Compound, System, Theory, "Nearest-neighbour As–P distance, charge state +1 [Å]", Magnitude of the As displacement from its lattice site for defect charge +1 [Å], "Nearest-neighbour As–P distance, charge state 0 [Å]", Magnitude of the As displacement from its lattice site for defect charge 0 [Å]
InP, In-site As, r²SCAN+rVV10, 2.43, 0.05, 2.46, 0.15